Calculated properties

With r²SCAN, we obtain for ZnIn<sub>2</sub>SiAs<sub>4</sub> [I-42m, no. 121] a magnetic moment of 0.00 μ_B/atom.

Calculations on Nb<sub>5</sub>N<sub>6</sub> [P6<sub>3</sub>/mcm, no. 193] with PBEsol+DMFT at 600 K yield a smaller of the magnetic-ion shares of the valence and conduction band edge states in DMFT, taken as 0 when no gap exists or a wide band sets it of 0.00 %.

With HSE06, we obtain for KNa<sub>2</sub>BO<sub>3</sub> [Pmmn, no. 59] a calculated VBM–CBM gap of 4.68 eV.

With r²SCAN, we obtain for MnFe<sub>7</sub> [Im-3m, no. 229] a ΔE<sub>f</sub> of 0.06 eV atom⁻¹.